Relaxed structures from a DFT study of an As vacancy near the interface of Al2O3 on Ga-terminated GaAs(001)

They can include metastable forms and reference structures, such as a clean host or a free molecule. Learned potentials proposed many of the starting structures, and made any amorphous part.

A periodic cell (Al56As47Ga56H2O95, net moment 1 μB), relaxed in r2SCAN:
256
Lattice="11.3358 0 0 0 11.3358 0 -0.0466 0.1965 31.2178" pbc="T T T"
Ga 8.646 8.7 0.173
Ga 8.14 2.744 0.28
O 1.721 4.095 0.258
Ga 5.775 5.507 0.337
Ga 2.552 8.828 0.253
Ga 0.107 11.259 0.329
Ga 5.236 0.476 0.515
Ga 2.839 2.909 1.004
As 9.784 4.3 1.412
As 1.231 7.165 1.498
As 7.037 7.273 1.504
As 4.057 10.069 1.743
As 9.867 10.066 1.755
As 1.305 1.343 1.934
As 6.934 1.471 1.899
As 4.346 4.451 1.973
Ga 11.187 2.968 3.021
Ga 8.426 5.749 2.955
Ga 5.583 8.619 3.025
Ga 2.67 5.853 3.056
Ga 11.262 8.545 3.084
Ga 8.414 0.045 3.219
Ga 2.722 11.354 3.346
Ga 5.673 2.984 3.363
As 9.806 1.561 4.537
As 1.297 4.361 4.465
As 9.809 7.147 4.486
As 4.135 7.243 4.482
As 4.174 1.512 4.634
As 7.105 4.446 4.623
As 6.974 9.96 4.562
As 1.245 9.939 4.656
Ga 2.703 2.954 5.946
Ga 11.238 5.761 5.92
Ga 5.567 5.852 5.943
Ga 5.597 0.083 6.01
Ga 11.142 0.095 6.017
Ga 8.446 2.937 6.019
Ga 2.759 8.586 6.002
Ga 8.412 8.553 5.98
As 4.152 4.393 7.319
As 1.3 1.507 7.361
As 7.01 1.504 7.417
As 9.857 4.359 7.398
As 1.309 7.177 7.373
As 4.179 10.006 7.408
As 6.959 7.24 7.452
As 9.675 10.045 7.495
Ga 5.548 2.953 8.733
Ga 2.755 0.11 8.767
Ga 11.239 2.907 8.793
Ga 8.377 5.74 8.777
Ga 2.756 5.777 8.764
Ga 11.256 8.658 8.77
Ga 5.62 8.737 8.971
Ga 8.152 11.388 9.098
As 1.393 4.294 10.142
As 9.868 7.154 10.142
As 4.26 1.444 10.153
As 9.844 1.472 10.22
As 7.015 4.297 10.208
As 4.165 7.182 10.203
As 1.385 10 10.223
Ga 6.019 11.198 11.094
Ga -0.015 0.108 11.615
Ga 2.809 2.866 11.553
Ga 8.433 2.854 11.65
Ga 0.015 5.739 11.552
Ga 5.6 5.758 11.566
Ga 2.825 8.599 11.687
Ga 8.66 8.388 11.813
As 4.172 4.322 12.934
As 9.931 4.311 12.917
As 4.434 10.073 12.858
As 6.994 1.35 12.97
As 1.417 1.516 13.035
As 1.364 7.126 13.04
As 6.964 7.221 13.035
As 9.93 10.003 13.068
Ga 8.527 5.742 14.242
Ga 3.005 0.142 14.328
Ga 5.531 2.875 14.317
Ga -0.022 2.97 14.427
Ga 2.809 5.686 14.429
Ga 0.029 8.571 14.511
Ga 5.546 8.652 14.55
Ga 8.425 11.328 14.472
As 7.01 4.398 15.524
As 1.672 9.979 15.726
As 9.904 1.474 15.776
As 9.856 7.045 15.815
As 4.16 1.629 15.944
As 1.387 4.311 15.944
As 4.04 7.19 15.856
As 7.105 9.949 16.069
Ga 0.284 0.187 16.933
Ga 8.256 2.882 16.869
Ga 5.652 5.806 16.999
Ga 5.836 0.394 17.208
Ga 0.19 5.974 17.31
Ga 8.226 8.022 17.332
Ga 2.412 2.72 17.581
Ga 2.678 8.577 17.653
O 7.019 1.777 17.866
O 6.691 7.14 17.93
O 0.932 7.681 17.881
H 5.056 4.753 17.999
O 1.323 1.237 18.165
O 8.724 3.699 18.432
O 11.205 10.405 18.385
O 4.335 8.391 18.623
O 4.804 11.234 18.675
O 9.45 8.009 18.848
Al 11.132 8.703 18.794
O 11.27 5.089 18.914
O 2.854 3.879 18.984
O 2.339 9.982 19.2
Al 7.556 2.434 19.482
Al 5.835 7.611 19.518
Al 1.139 11.293 19.535
Al 10.041 3.877 19.663
Al 4.039 9.747 19.772
Al 5.221 0.789 20.098
O 6.399 3.778 20.064
Al 4.398 4.042 20.076
Al 1.396 4.751 20.118
O 4.931 6.055 20.204
O 6.933 0.757 20.304
O 9.143 2.311 20.296
O 0.355 3.168 20.334
O 1.891 6.599 20.274
O 7.356 6.91 20.387
O 6.086 9.304 20.418
Al 8.895 7.691 20.567
O 0 8.602 20.574
O 4.365 2.229 20.689
O 10.902 11.284 20.745
O 9.057 4.912 20.849
Al 7.243 5.199 20.799
O 1.867 0.882 20.992
Al 3.477 6.696 21.027
O 3.844 8.446 21.148
O 8.751 9.371 21.101
Al 7.342 10.501 21.193
O 4.295 11.013 21.174
Al 9.745 1.127 21.341
O 3.09 4.651 21.262
Al 0.584 7.074 21.404
Al 10.422 9.805 21.576
Al 0.908 2.208 21.659
O 0.322 5.289 21.65
Al 3.399 1.18 21.817
O 9.901 7.137 22.037
O 8.572 0.25 22.221
Al 5.023 9.279 22.239
Al 10.001 5.26 22.386
O 6.762 5.207 22.516
O 10.775 1.845 22.61
O 2.17 2.742 22.812
O 6.476 10.329 22.832
O 3.547 6.553 22.902
Al 2.98 4.484 23.023
O 1.055 7.683 23.015
O 6.039 7.874 23.028
O 6.674 2.11 23.261
O 9.024 3.853 23.305
Al 5.392 6.187 23.32
O 10.761 9.699 23.312
O 3.991 0.846 23.457
Al 7.233 3.797 23.506
O 4.63 4.373 23.612
O 3.724 9.405 23.597
Al 7.662 0.349 23.751
Al 10.652 7.621 23.824
Al 2.651 7.916 23.792
Al 9.845 2.454 23.994
O 10.634 5.825 24.024
Al 7.135 8.862 24.086
O 1.491 0.694 24.279
Al 5.337 1.619 24.278
Al 0.378 10.674 24.473
Al 3.079 10.895 24.46
Al 1.54 2.577 24.611
O 2.03 4.444 24.554
O 8.247 10.19 24.562
O 8.77 7.809 24.681
O 8.762 1.397 24.839
O 11.157 3.087 24.956
O 1.761 9.694 25.019
O 5.29 6.289 25.075
O 6.422 0.496 25.213
O 6.813 4.217 25.154
Al 5 4.456 25.404
Al 10.859 4.806 25.401
O 4.676 2.648 25.519
O 2.323 7.184 25.469
Al 9.476 9.384 25.508
O 11.017 8.176 25.567
O 6.105 8.961 25.622
O 10.604 10.78 25.827
O 3.982 11.396 25.943
Al 2.238 5.462 26.017
Al 1.331 8.466 26.233
O 9.38 5.133 26.332
Al 5.84 7.338 26.341
Al 7.788 1.152 26.422
O 2.023 2.31 26.377
Al 5.641 10.527 26.383
Al 8.95 7.098 26.504
Al 3.698 1.733 26.61
O 3.749 4.865 26.645
Al 7.593 4.571 26.717
O 0.618 5.234 26.737
O 7.326 6.508 26.819
O 7.913 2.784 27.042
O 8.863 8.912 27.098
O 4.6 7.237 27.588
Al 10.532 11.093 27.557
O 6.673 11.496 27.621
O 9.069 0.692 27.806
Al 0.853 2.306 27.775
O 6.038 4.53 27.8
O 2.076 9.018 27.761
O 4.818 9.84 27.86
O 0.692 0.56 28.025
O 10.663 3.167 27.993
O 9.936 6.92 27.997
Al 10.389 5.177 28.105
O 4.337 1.68 28.229
Al 4.494 5.539 28.263
Al 9.002 2.654 28.435
Al 3.732 8.537 28.403
O 10.994 9.703 28.516
O 8.613 4.517 28.75
Al 9.642 8.55 28.771
Al 4.812 11.314 28.788
Al 1.409 10.354 28.928
O 1.847 2.846 29.126
O 3.011 5.395 29.11
Al 7.674 11.459 29.232
Al 6.935 4.86 29.296
O 3.006 11.295 29.304
Al 3.12 1.724 29.545
O 0.081 5.348 29.594
O 5.664 6.033 29.738
O 8.407 9.844 29.719
Al 1.699 4.584 29.8
O 8.268 1.851 29.886
O 3.494 8.491 30.083
O 5.988 11.453 30.104
H 10.758 0.963 30.408
O 9.763 7.726 30.476
O 1.153 10.148 30.715
O 6.886 4.226 30.932
O 3.916 1.978 31.072
Ga 10.837 6.26 31.155

A periodic cell (Al56As47Ga56H2O95, net moment 1 μB), relaxed in r2SCAN:
256
Lattice="11.3358 0 0 0 11.3358 0 -0.0466 0.1965 31.2178" pbc="T T T"
Ga 8.674 8.674 0.182
Ga 2.576 8.802 0.248
Ga 8.165 2.717 0.278
O 1.741 4.061 0.264
Ga 5.803 5.477 0.347
Ga 0.14 11.235 0.343
Ga 5.264 0.446 0.508
Ga 2.866 2.88 1.01
As 9.821 4.258 1.407
As 1.268 7.127 1.492
As 7.081 7.224 1.52
As 4.104 10.027 1.73
As 9.905 10.03 1.764
As 6.969 1.427 1.892
As 1.349 1.303 1.953
As 4.382 4.41 1.984
Ga 11.22 2.929 3.025
Ga 8.466 5.68 2.968
Ga 5.624 8.577 3.025
Ga 2.704 5.816 3.058
Ga 11.308 8.502 3.082
Ga 8.448 11.34 3.221
Ga 2.791 11.311 3.342
Ga 5.711 2.929 3.363
As 9.841 1.517 4.542
As 1.341 4.313 4.467
As 9.856 7.09 4.469
As 4.181 7.196 4.482
As 7.152 4.349 4.645
As 1.328 9.887 4.639
As 7.004 9.925 4.564
As 4.23 1.461 4.657
Ga 11.275 5.706 5.916
Ga 5.603 5.77 5.918
Ga 8.452 8.498 5.939
Ga 11.239 0.064 5.962
Ga 2.752 2.909 5.954
Ga 2.828 8.544 6.019
Ga 5.648 0.039 6.055
Ga 8.468 2.822 6.086
As 4.216 4.318 7.338
As 1.346 1.469 7.37
As 9.887 4.305 7.39
As 1.379 7.107 7.351
As 7.007 7.154 7.388
As 9.827 9.955 7.378
As 4.247 9.954 7.461
As 7.095 1.328 7.557
Ga 11.3 8.55 8.735
Ga 5.654 2.908 8.762
Ga 11.264 2.875 8.794
Ga 2.802 5.725 8.764
Ga 8.451 5.734 8.762
Ga 2.758 11.367 8.784
Ga 5.733 8.611 8.951
Ga 8.428 11.08 9.126
As 4.16 1.53 10.148
As 1.333 4.35 10.142
As 9.791 7.243 10.144
As 9.855 1.455 10.223
As 7.014 4.351 10.211
As 4.166 7.177 10.196
As 1.324 10 10.223
Ga 8.256 8.995 11.124
Ga 11.257 5.819 11.526
Ga 8.428 2.895 11.588
Ga 2.725 2.968 11.583
Ga 5.618 5.836 11.615
Ga 2.744 8.577 11.627
Ga 11.283 0.12 11.683
Ga 5.431 0.299 11.78
As 7.032 7.439 12.849
As 4.152 4.384 12.941
As 9.886 4.353 12.903
As 9.794 9.974 12.941
As 1.307 7.147 13.034
As 4.22 10.01 13.035
As 7.03 1.505 13.108
As 1.379 1.568 13.055
Ga 8.478 5.892 14.122
Ga 2.868 0.2 14.439
Ga 5.479 3.003 14.407
Ga 11.266 3.024 14.429
Ga 2.769 5.734 14.431
Ga 11.249 8.621 14.43
Ga 5.597 8.613 14.542
Ga 8.459 11.309 14.475
As 7.012 4.533 15.502
As 1.545 9.987 15.736
As 9.859 1.525 15.779
As 9.82 7.078 15.791
As 1.357 4.344 15.944
As 4.016 7.233 15.854
As 4.126 1.672 15.977
As 7.09 9.979 16.069
Ga 8.214 2.959 16.848
Ga 0.212 0.222 16.953
Ga 5.622 5.853 17.006
Ga 5.819 0.422 17.206
Ga 0.155 6.005 17.301
Ga 8.206 8.045 17.328
Ga 2.375 2.747 17.589
Ga 2.646 8.607 17.656
O 6.987 1.829 17.842
O 6.667 7.179 17.936
O 0.901 7.702 17.883
H 5.046 4.773 17.989
O 1.286 1.26 18.168
O 8.696 3.735 18.428
O 11.166 10.429 18.407
O 4.31 8.409 18.625
O 4.788 11.253 18.671
O 9.427 8.022 18.847
Al 11.103 8.722 18.797
O 11.248 5.11 18.906
O 2.83 3.906 18.985
O 2.318 10.002 19.192
Al 7.542 2.457 19.464
Al 5.816 7.631 19.522
Al 1.116 11.312 19.536
Al 10.025 3.896 19.653
Al 4.02 9.765 19.771
Al 5.206 0.808 20.094
O 6.384 3.795 20.061
Al 4.383 4.062 20.075
Al 1.38 4.772 20.11
O 4.913 6.07 20.201
O 6.921 0.773 20.285
O 9.135 2.319 20.268
O 0.341 3.188 20.325
O 1.878 6.616 20.27
O 7.339 6.922 20.39
O 6.072 9.322 20.418
Al 8.878 7.703 20.569
O -0.02 8.615 20.576
O 4.35 2.249 20.687
O 9.044 4.92 20.849
Al 7.232 5.21 20.797
O 10.894 11.299 20.756
O 1.855 0.901 20.984
Al 3.463 6.711 21.028
O 3.832 8.461 21.148
O 8.736 9.383 21.103
Al 7.33 10.518 21.186
O 4.28 11.032 21.169
Al 9.732 1.147 21.331
O 3.076 4.667 21.264
Al 0.571 7.088 21.401
Al 0.896 2.228 21.65
O 0.309 5.304 21.643
Al 10.405 9.82 21.581
Al 3.385 1.198 21.816
O 9.886 7.146 22.04
O 8.561 0.266 22.211
Al 5.019 9.288 22.237
Al 9.991 5.268 22.384
O 6.754 5.215 22.515
O 10.764 1.867 22.599
O 2.164 2.747 22.807
O 6.469 10.342 22.828
O 3.544 6.565 22.902
Al 2.974 4.489 23.023
O 1.049 7.691 23.013
O 6.035 7.882 23.022
O 6.669 2.115 23.258
O 9.016 3.861 23.304
Al 5.386 6.195 23.317
O 10.753 9.703 23.314
O 3.983 0.856 23.455
Al 7.225 3.802 23.502
O 4.625 4.379 23.61
O 3.722 9.413 23.596
Al 7.658 0.352 23.747
Al 10.646 7.624 23.822
Al 2.645 7.926 23.792
Al 9.839 2.463 23.992
O 10.633 5.827 24.021
Al 7.137 8.861 24.082
O 1.485 0.694 24.276
Al 5.334 1.62 24.275
Al 0.375 10.673 24.472
Al 3.076 10.899 24.456
Al 1.538 2.576 24.61
O 2.029 4.444 24.556
O 8.247 10.192 24.558
O 8.768 7.81 24.68
O 8.763 1.396 24.833
O 11.156 3.089 24.951
O 1.759 9.692 25.015
O 5.294 6.291 25.072
O 6.421 0.498 25.209
O 6.811 4.214 25.154
Al 4.999 4.458 25.399
Al 10.866 4.808 25.398
O 4.675 2.65 25.516
O 2.324 7.184 25.468
Al 9.473 9.383 25.509
O 11.015 8.172 25.567
O 6.111 8.957 25.618
O 10.605 10.776 25.828
O 3.984 11.396 25.937
Al 2.244 5.462 26.018
Al 1.331 8.463 26.232
O 9.387 5.127 26.331
Al 5.85 7.334 26.341
Al 7.795 1.147 26.419
O 2.026 2.305 26.375
Al 5.645 10.524 26.373
Al 8.959 7.092 26.505
Al 3.703 1.731 26.608
O 3.755 4.866 26.648
Al 7.599 4.565 26.713
O 0.624 5.234 26.737
O 7.334 6.501 26.816
O 7.924 2.778 27.041
O 8.871 8.905 27.101
O 4.616 7.226 27.593
Al 10.541 11.081 27.559
O 6.684 11.484 27.614
O 9.078 0.679 27.803
Al 0.865 2.292 27.778
O 6.053 4.521 27.806
O 2.085 9.009 27.757
O 4.824 9.833 27.848
O 0.703 0.547 28.027
O 10.676 3.155 27.991
O 9.946 6.909 27.999
Al 10.404 5.166 28.107
O 4.349 1.671 28.225
Al 4.513 5.53 28.271
Al 9.015 2.645 28.434
Al 3.743 8.53 28.394
O 11.007 9.691 28.516
O 8.633 4.505 28.756
Al 9.655 8.538 28.775
Al 4.827 11.304 28.78
Al 1.423 10.342 28.929
O 1.862 2.827 29.127
O 3.038 5.368 29.127
Al 7.692 11.44 29.226
Al 6.955 4.844 29.301
O 3.021 11.282 29.3
Al 3.137 1.709 29.547
O 0.103 5.331 29.594
O 8.426 9.825 29.725
Al 1.719 4.561 29.808
O 5.688 6.018 29.75
O 8.288 1.832 29.882
O 3.512 8.474 30.073
O 6.008 11.435 30.093
H 10.786 0.949 30.43
O 9.789 7.706 30.478
O 1.175 10.124 30.715
O 6.909 4.198 30.933
O 3.94 1.95 31.073
Ga 10.859 6.239 31.157

A periodic cell (Al56As47Ga56H2O95, net moment 1 μB), relaxed in r2SCAN:
256
Lattice="11.3358 0 0 0 11.3358 0 -0.0466 0.1965 31.2178" pbc="T T T"
Ga 8.666 8.703 0.169
Ga 2.573 8.822 0.241
Ga 8.161 2.747 0.271
O 1.727 4.083 0.261
Ga 5.792 5.508 0.33
Ga 0.134 11.256 0.324
Ga 5.267 0.473 0.503
Ga 2.86 2.903 0.997
As 9.813 4.293 1.398
As 1.258 7.153 1.485
As 7.06 7.271 1.493
As 4.099 10.055 1.717
As 9.898 10.062 1.751
As 1.335 1.332 1.931
As 6.964 1.466 1.89
As 4.367 4.445 1.964
Ga 8.454 5.746 2.927
Ga 11.216 2.964 3.01
Ga 5.606 8.605 3.015
Ga 2.687 5.838 3.05
Ga 11.295 8.533 3.067
Ga 8.457 0.054 3.212
Ga 5.698 2.972 3.346
Ga 2.782 11.345 3.314
As 9.849 1.569 4.537
As 1.324 4.347 4.469
As 9.847 7.124 4.461
As 4.156 7.223 4.48
As 7.001 9.96 4.534
As 4.201 1.507 4.628
As 7.139 4.434 4.588
As 1.312 9.93 4.607
Ga 11.262 5.745 5.926
Ga 5.571 5.78 5.904
Ga 8.469 8.571 5.915
Ga 5.663 0.103 5.987
Ga 11.243 0.099 5.962
Ga 2.731 2.94 5.958
Ga 8.473 2.95 6.015
Ga 2.758 8.56 5.989
As 1.349 1.496 7.388
As 7.062 1.506 7.405
As 4.187 4.347 7.352
As 9.879 4.362 7.414
As 1.327 7.156 7.388
As 7.048 7.155 7.357
As 4.177 10.048 7.373
As 9.814 10.018 7.371
Ga 5.373 8.363 8.588
Ga 5.589 2.892 8.783
Ga 11.256 2.899 8.807
Ga 2.749 5.729 8.771
Ga 8.443 5.756 8.846
Ga 11.23 8.604 8.791
Ga 2.778 0.102 8.851
Ga 8.313 11.301 8.92
As 4.352 1.354 10.243
As 9.836 1.455 10.201
As 1.358 4.32 10.181
As 7.012 4.311 10.221
As 9.697 7.333 10.235
As 1.342 10 10.234
As 4.144 7.156 10.255
Ga 11.24 5.826 11.54
Ga 6.019 11.052 11.501
Ga 2.813 2.85 11.56
Ga 8.418 2.842 11.633
Ga 5.636 5.77 11.64
Ga 8.095 8.929 11.551
Ga 11.264 0.101 11.659
Ga 2.766 8.625 11.705
As 4.146 4.331 12.942
As 9.895 4.322 12.906
As 1.387 1.526 13.038
As 1.321 7.129 13.041
As 6.968 7.285 13.04
As 4.315 10.031 13.015
As 9.823 9.982 13.022
As 7.01 1.395 13.065
Ga 8.494 5.78 14.217
Ga 2.911 0.162 14.405
Ga 5.493 2.907 14.361
Ga 11.284 2.988 14.422
Ga 2.767 5.688 14.439
Ga 11.278 8.589 14.469
Ga 8.46 11.336 14.515
Ga 5.512 8.58 14.613
As 6.995 4.428 15.528
As 1.589 9.963 15.739
As 9.893 1.507 15.81
As 9.827 7.048 15.814
As 1.353 4.312 15.95
As 3.988 7.155 15.916
As 4.131 1.637 15.974
As 7.083 9.95 16.079
Ga 8.227 2.906 16.878
Ga 0.249 0.194 16.956
Ga 5.63 5.784 17.034
Ga 5.824 0.393 17.218
Ga 0.159 5.982 17.312
Ga 8.199 8.026 17.336
Ga 2.389 2.724 17.592
Ga 2.648 8.571 17.673
O 6.996 1.79 17.874
O 6.67 7.133 17.94
O 0.899 7.683 17.894
H 5.07 4.707 18.038
O 1.307 1.237 18.179
O 8.697 3.714 18.446
O 11.178 10.413 18.41
O 4.323 8.397 18.634
O 4.789 11.235 18.683
Al 11.103 8.708 18.801
O 11.253 5.091 18.917
O 9.426 8.011 18.854
O 2.83 3.891 18.989
O 2.323 9.98 19.206
Al 7.545 2.441 19.488
Al 5.822 7.615 19.524
Al 1.125 11.293 19.545
Al 10.028 3.882 19.666
Al 4.025 9.753 19.776
Al 5.211 0.794 20.101
O 6.392 3.781 20.083
Al 4.39 4.051 20.07
Al 1.386 4.756 20.114
O 4.92 6.061 20.206
O 6.923 0.76 20.31
O 9.137 2.31 20.293
O 0.343 3.173 20.338
O 1.884 6.605 20.272
O 7.344 6.913 20.397
O 6.077 9.309 20.43
Al 8.883 7.693 20.576
O -0.017 8.603 20.581
O 4.353 2.235 20.687
Al 7.239 5.201 20.804
O 10.899 11.286 20.762
O 9.051 4.915 20.858
O 1.86 0.885 20.997
Al 3.469 6.7 21.029
O 8.74 9.372 21.112
O 3.832 8.451 21.156
Al 7.334 10.506 21.196
O 4.286 11.018 21.18
Al 9.741 1.133 21.344
O 3.084 4.658 21.264
Al 0.579 7.079 21.403
Al 10.409 9.808 21.586
Al 0.903 2.214 21.659
O 0.317 5.296 21.651
Al 3.392 1.188 21.82
O 9.891 7.139 22.047
O 8.57 0.252 22.223
Al 5.021 9.283 22.238
Al 9.998 5.264 22.39
O 6.762 5.213 22.523
O 10.772 1.851 22.613
O 2.169 2.744 22.812
O 6.473 10.335 22.838
O 3.547 6.555 22.905
Al 2.98 4.486 23.022
O 1.054 7.688 23.014
O 6.037 7.878 23.028
O 6.677 2.113 23.26
O 9.025 3.857 23.312
Al 5.391 6.191 23.318
O 10.755 9.697 23.321
O 3.989 0.852 23.46
Al 7.233 3.8 23.505
O 4.63 4.374 23.612
O 3.726 9.409 23.601
Al 7.661 0.352 23.752
Al 10.651 7.623 23.825
Al 2.651 7.92 23.789
Al 9.846 2.458 23.999
O 10.638 5.827 24.027
Al 7.137 8.865 24.082
O 1.491 0.695 24.28
Al 5.338 1.623 24.275
Al 0.379 10.675 24.473
Al 3.08 10.897 24.46
Al 1.542 2.576 24.611
O 2.033 4.444 24.555
O 8.246 10.194 24.566
O 8.772 7.811 24.682
O 8.764 1.398 24.84
O 11.161 3.087 24.96
O 1.76 9.695 25.019
O 5.295 6.288 25.074
O 6.422 0.501 25.213
O 6.814 4.214 25.154
Al 5.002 4.457 25.4
Al 10.868 4.806 25.401
O 4.679 2.65 25.518
O 2.327 7.186 25.468
Al 9.478 9.386 25.506
O 11.018 8.173 25.571
O 6.111 8.96 25.62
O 10.607 10.781 25.827
O 3.985 11.395 25.944
Al 2.245 5.463 26.014
Al 1.334 8.465 26.231
O 9.389 5.131 26.334
Al 5.849 7.337 26.338
Al 7.793 1.155 26.42
O 2.03 2.309 26.377
Al 5.647 10.527 26.375
Al 8.96 7.099 26.502
Al 3.705 1.733 26.608
O 3.755 4.867 26.648
Al 7.6 4.571 26.71
O 0.627 5.236 26.739
O 7.335 6.506 26.816
O 7.924 2.786 27.044
O 8.871 8.913 27.1
O 4.611 7.233 27.587
Al 10.541 11.091 27.556
O 6.681 11.496 27.618
O 9.077 0.689 27.806
Al 0.865 2.302 27.776
O 6.053 4.528 27.804
O 2.087 9.016 27.758
O 4.831 9.838 27.855
O 0.703 0.557 28.023
O 10.677 3.165 27.994
O 9.945 6.918 27.998
Al 10.403 5.176 28.103
O 4.351 1.682 28.225
Al 4.512 5.537 28.264
Al 9.016 2.657 28.434
Al 3.745 8.537 28.395
O 11.008 9.701 28.514
O 8.634 4.516 28.758
Al 9.656 8.549 28.768
Al 4.834 11.316 28.778
Al 1.424 10.354 28.921
O 1.86 2.838 29.127
O 3.046 5.373 29.134
Al 7.693 11.459 29.223
Al 6.956 4.864 29.294
O 3.024 11.292 29.298
Al 3.138 1.72 29.542
O 0.104 5.349 29.587
O 5.692 6.044 29.735
O 8.426 9.845 29.718
Al 1.716 4.574 29.803
O 8.287 1.85 29.885
O 3.513 8.478 30.075
O 6.01 11.454 30.094
H 10.778 0.962 30.408
O 9.783 7.727 30.476
O 1.173 10.142 30.709
O 6.901 4.225 30.93
O 3.939 1.971 31.068
Ga 10.857 6.26 31.146
